DFT results

A surface W atom (bonded to H and 10 W, and to S of the adsorbate; level with the adsorbate-free surface's top heavy atom) beside reacted BuSH (split into C4H9S (on W) and H (on W)) on adsorbate-free W (110) facet (0.88 nm⁻² coverage) was studied in r2SCAN on r2SCAN+rVV10 geometries (remark: other products may be lower), where its Bader charge of W (ground state) equals 0.30 e and its Bader charge of W (with the core hole, counting its charge) equals -0.28 e.